Simulation summary

With GFN1-xTB (tight binding), we obtain for NbW6 (space group R-3m) a shear modulus (Hill average) of 139.4 GPa, a Young's modulus (Hill average) of 362.0 GPa, an elastic constant C11 of 507.2 GPa, an elastic constant C12 of 204.9 GPa, an elastic constant C13 of 171.6 GPa and an elastic constant C33 of 579.2 GPa.

With PET-OMat-S (machine-learned potential), we obtain for BaPt₂In (space group R3̄m) a shear modulus (Hill average) of 21.87 GPa, a Young's modulus (Hill average) of 56.90 GPa, an elastic constant C11 of 101.4 GPa, an elastic constant C12 of 54.44 GPa, an elastic constant C13 of 17.95 GPa and an elastic constant C33 of 67.69 GPa.

Calculations on PtAl₇ (space group Fm3̄m) with PET-OMat-S (machine-learned potential) yield a shear modulus (Hill average) of 33.03 GPa, a Young's modulus (Hill average) of 87.52 GPa, an elastic constant C11 of 153.7 GPa, an elastic constant C12 of 48.05 GPa, an elastic constant C44 of 23.89 GPa and a Poisson's ratio (Hill average) of 0.325.

With EAM (force field), we obtain for Ti₃Mo₂Al (space group P4/mmm) (remark: doubtful: it relaxed to a cell whose proportions differ from the given one's by over 8%) a shear modulus (Hill average) of 53.56 GPa, a Young's modulus (Hill average) of 141.2 GPa, an elastic constant C11 of 196.3 GPa, an elastic constant C12 of 104.5 GPa, an elastic constant C13 of 110.1 GPa and an elastic constant C33 of 140.3 GPa.

With PET-MAD-S 1.6 (machine-learned potential), we obtain for Al5N2As3 (space group R3m) a shear modulus (Hill average) of 46.00 GPa, a Young's modulus (Hill average) of 118.5 GPa, an elastic constant C11 of 140.4 GPa, an elastic constant C12 of 57.71 GPa, an elastic constant C13 of 58.35 GPa and an elastic constant C33 of 229.2 GPa.

With SevenNet-0 (machine-learned potential), we obtain for LaCu₂AsP (space group I4mm) (remark: doubtful: it relaxed to a cell whose proportions differ from the given one's by over 8%) a shear modulus (Hill average) of 19.53 GPa, a Young's modulus (Hill average) of 54.58 GPa, an elastic constant C11 of 130.3 GPa, an elastic constant C12 of 63.90 GPa, an elastic constant C13 of 76.75 GPa and an elastic constant C33 of 104.6 GPa.

Calculations on Pb₇S₅Se₂ (space group R3̄m) with PBEsol yield a shear modulus (Hill average) of 32.08 GPa, a Young's modulus (Hill average) of 81.28 GPa, an elastic constant C11 of 98.90 GPa, an elastic constant C12 of 30.22 GPa and an elastic constant C13 of 45.25 GPa.

With MACE-MPA-0 (machine-learned potential), we obtain for Hf₄NiAl (space group I422) a shear modulus (Hill average) of 33.36 GPa, a Young's modulus (Hill average) of 92.23 GPa, an elastic constant C11 of 166.3 GPa, an elastic constant C12 of 119.7 GPa, an elastic constant C13 of 105.1 GPa and an elastic constant C33 of 182.6 GPa.

Calculations on SrCuSn (space group P6₃/mmc) with PET-OMAD-S (machine-learned potential) yield a shear modulus (Hill average) of 14.38 GPa, a Young's modulus (Hill average) of 38.72 GPa, an elastic constant C11 of 76.65 GPa, an elastic constant C12 of 60.55 GPa, an elastic constant C13 of 25.42 GPa and an elastic constant C33 of 42.22 GPa.

With PET-MAD-S 1.6 (machine-learned potential), we obtain for SrThF₆ (space group R3̄) a shear modulus (Hill average) of 8.31 GPa, a Young's modulus (Hill average) of 22.92 GPa, an elastic constant C11 of 44.39 GPa, an elastic constant C12 of 19.06 GPa, an elastic constant C13 of 30.55 GPa and an elastic constant C33 of 38.86 GPa.

Calculations on Sr₂AuP (space group R3̄m) with PET-MAD-S 1.6 (machine-learned potential) yield a shear modulus (Hill average) of 20.83 GPa, a Young's modulus (Hill average) of 53.27 GPa, an energy relative to the Fm-3m structure of 7.44 meV/atom, a Poisson's ratio (Hill average) of 0.279, a longitudinal speed of sound in a polycrystal of 3.578 km/s and a transverse speed of sound in a polycrystal of 1.981 km/s.

With EAM (force field), we obtain for MoPt₂Cu (space group Pmmm) a shear modulus (Hill average) of 55.01 GPa, a Young's modulus (Hill average) of 151.6 GPa, a Poisson's ratio (Hill average) of 0.378, a longitudinal speed of sound in a polycrystal of 4.194 km/s, a transverse speed of sound in a polycrystal of 1.858 km/s and an elastic Debye temperature of 257.1 K.

Calculations on HfTi₃Mo₂Pt₂ (space group I4mm) with MACE-MPA-0 (machine-learned potential) yield a shear modulus (Hill average) of 60.24 GPa, a Young's modulus (Hill average) of 161.9 GPa, a highest zone-centre vibration of the computed cell of 243.9 cm⁻¹, an energy of mixing from Hf2MoPt and Ti2MoPt in the P4/mmm structure of 17.48 meV/atom, a Poisson's ratio (Hill average) of 0.344 and a longitudinal speed of sound in a polycrystal of 4.704 km/s.

With MACE-MPA-0 (machine-learned potential), we obtain for FeCo₄Al₃ (space group P4/mmm) a shear modulus (Hill average) of 113.7 GPa, a Young's modulus (Hill average) of 283.9 GPa, an elastic constant C11 of 305.3 GPa, an elastic constant C12 of 134.9 GPa, an elastic constant C13 of 133.8 GPa and an elastic constant C33 of 280.4 GPa.

With PET-OMAD-S (machine-learned potential), we obtain for InScO₃ (space group R3c) a shear modulus (Hill average) of 62.87 GPa, a Young's modulus (Hill average) of 167.6 GPa, an elastic constant C11 of 280.9 GPa, an elastic constant C12 of 148.7 GPa, an elastic constant C13 of 123.9 GPa and an elastic constant C33 of 191.0 GPa.

With PET-OMat-S (machine-learned potential), we obtain for Pd2Ag3 (space group R-3m) a shear modulus (Hill average) of 39.75 GPa, a Young's modulus (Hill average) of 106.9 GPa, an elastic constant C11 of 180.5 GPa, an elastic constant C12 of 84.63 GPa, an elastic constant C13 of 78.10 GPa and an elastic constant C33 of 191.2 GPa.

With PET-MAD-S 1.6 (machine-learned potential), we obtain for Al₂Zr₂Zn (space group I4/mmm) a shear modulus (Hill average) of 47.38 GPa, a Young's modulus (Hill average) of 123.2 GPa, an elastic constant C11 of 146.7 GPa, an elastic constant C12 of 85.74 GPa, an elastic constant C13 of 76.88 GPa and an elastic constant C33 of 153.4 GPa.

With PET-MAD-S 1.6 (machine-learned potential), we obtain for BaSr3SSe3 (space group Pmmm) a shear modulus (Hill average) of 29.57 GPa, a Young's modulus (Hill average) of 72.69 GPa, a highest zone-centre vibration of the computed cell of 196.5 cm⁻¹, an energy of mixing from Ba4SSe3 and Sr4SSe3 in the Pmmm structure of 15.07 meV/atom, a Poisson's ratio (Hill average) of 0.229 and a longitudinal speed of sound in a polycrystal of 4.365 km/s.

Calculations on InGaS₃ (space group P6₃/mmc) with vdW-DF3-opt2 yield a shear modulus (Hill average) of 25.41 GPa, a Young's modulus (Hill average) of 68.50 GPa, an elastic constant C11 of 104.8 GPa, an elastic constant C12 of 77.75 GPa, an elastic constant C13 of 43.45 GPa and an elastic constant C33 of 136.0 GPa.

With MEAM (force field), we obtain for Mn₂Fe₃ (space group C2/m) a shear modulus (Hill average) of 73.91 GPa, a Young's modulus (Hill average) of 190.4 GPa, a Poisson's ratio (Hill average) of 0.288, a longitudinal speed of sound in a polycrystal of 5.676 km/s, a transverse speed of sound in a polycrystal of 3.097 km/s and an elastic Debye temperature of 449.7 K.

Calculations on BaScAl (space group I4/mmm) with PET-OMAD-S (machine-learned potential) yield a shear modulus (Hill average) of 16.19 GPa, a Young's modulus (Hill average) of 41.28 GPa, an elastic constant C11 of 65.72 GPa, an elastic constant C12 of 7.75 GPa, an elastic constant C13 of 19.99 GPa and an elastic constant C33 of 48.36 GPa.

With PBEsol, we obtain for Cd₂Zn₂STe₂Se (space group Pm) a shear modulus (Hill average) of 19.44 GPa, a Young's modulus (Hill average) of 51.84 GPa, a highest zone-centre vibration of the computed cell of 271.6 cm⁻¹, an energy of mixing from Cd2Zn2STe3 and Cd2Zn2SSe3 in the Amm2 structure of 14.19 meV/atom, a Poisson's ratio (Hill average) of 0.333 and a longitudinal speed of sound in a polycrystal of 3.748 km/s.

With PET-OMAD-S (machine-learned potential), we obtain for MgSnBi2 (space group I-42d) a shear modulus (Hill average) of 12.49 GPa, a Young's modulus (Hill average) of 33.38 GPa, an elastic constant C11 of 44.12 GPa, an elastic constant C12 of 29.18 GPa, an elastic constant C13 of 28.05 GPa and an elastic constant C33 of 45.82 GPa.

With SevenNet-0+D3(BJ) (machine-learned potential), we obtain for Hg₂SiS₄ (space group I4̄2m) a shear modulus (Hill average) of 11.57 GPa, a Young's modulus (Hill average) of 30.87 GPa, an elastic constant C11 of 36.10 GPa, an elastic constant C12 of 22.00 GPa, an elastic constant C13 of 31.84 GPa and an elastic constant C33 of 55.39 GPa.

Calculations on Ga₃AlPSb₃ (space group R3m) with MACE-MPA-0 (machine-learned potential) yield a shear modulus (Hill average) of 26.54 GPa, a Young's modulus (Hill average) of 68.18 GPa, an elastic constant C11 of 93.06 GPa, an elastic constant C12 of 35.43 GPa, an elastic constant C13 of 28.09 GPa and an elastic constant C33 of 105.2 GPa.

Calculations on Pt₅Rh (space group P4/mmm) with PET-OMat-S (machine-learned potential) yield a shear modulus (Hill average) of 62.89 GPa, a Young's modulus (Hill average) of 173.4 GPa, an elastic constant C11 of 334.9 GPa, an elastic constant C12 of 170.9 GPa, an elastic constant C13 of 211.1 GPa and an elastic constant C33 of 292.4 GPa.

Calculations on Lu2Pd2Si (space group Immm) with PET-OMAD-S (machine-learned potential) yield a shear modulus (Hill average) of 35.58 GPa, a Young's modulus (Hill average) of 96.61 GPa, a Poisson's ratio (Hill average) of 0.357, a longitudinal speed of sound in a polycrystal of 3.921 km/s, a transverse speed of sound in a polycrystal of 1.846 km/s and an elastic Debye temperature of 232.7 K.

With PET-MAD-S 1.6 (machine-learned potential), we obtain for Cs5F4Br (space group C2/m) a shear modulus (Hill average) of 8.08 GPa, a Young's modulus (Hill average) of 20.85 GPa, a Poisson's ratio (Hill average) of 0.290, a longitudinal speed of sound in a polycrystal of 2.500 km/s, a transverse speed of sound in a polycrystal of 1.360 km/s and an elastic Debye temperature of 143.5 K.

Calculations on CoNiPd (space group Imm2) with MACE-MPA-0 (machine-learned potential) yield a shear modulus (Hill average) of 79.08 GPa, a Young's modulus (Hill average) of 207.0 GPa, a Poisson's ratio (Hill average) of 0.309, a longitudinal speed of sound in a polycrystal of 5.399 km/s, a transverse speed of sound in a polycrystal of 2.839 km/s and an elastic Debye temperature of 405.8 K.

Calculations on KNaI₂Cl₄ (space group P1̄) with PBEsol yield a shear modulus (Hill average) of 3.85 GPa, a Young's modulus (Hill average) of 10.22 GPa, a highest zone-centre vibration of the computed cell of 262.7 cm⁻¹, an energy of mixing from KICl2 and NaICl2 in the C2/c structure of 3.033 meV/atom, a Poisson's ratio (Hill average) of 0.328 and a longitudinal speed of sound in a polycrystal of 2.302 km/s.

With MACE-MPA-0 (machine-learned potential), we obtain for NiPtPd₈Bi₂ (space group C2/m) a shear modulus (Hill average) of 32.47 GPa, a Young's modulus (Hill average) of 90.65 GPa, a highest zone-centre vibration of the computed cell of 184.6 cm⁻¹, an energy of mixing from PtPd4Bi and NiPd4Bi in the C2/m structure of -0.522 meV/atom, a Poisson's ratio (Hill average) of 0.396 and a longitudinal speed of sound in a polycrystal of 3.844 km/s.

With Stillinger-Weber (force field), we obtain for Cd₂HgSeTe₂ (space group Imm2) a shear modulus (Hill average) of 19.95 GPa, a Young's modulus (Hill average) of 52.21 GPa, a Poisson's ratio (Hill average) of 0.309, a longitudinal speed of sound in a polycrystal of 3.305 km/s, a transverse speed of sound in a polycrystal of 1.738 km/s and an elastic Debye temperature of 182.6 K.